We ran r²SCAN on an oxygen vacancy near the a-Al<sub>2</sub>O<sub>3</sub>/β-Ga<sub>2</sub>O<sub>3</sub>(-201) interface (distance from interface 1 into the amorphous Al<sub>2</sub>O<sub>3</sub>: 3.1 Å) (remark: one site in one model; one charge is only metastable; the same calculation in HSE06 missed its lab check) and found that its (+1/0) charge-state transition level above the valence-band edge of β-Ga<sub>2</sub>O<sub>3</sub> is 3.48 eV.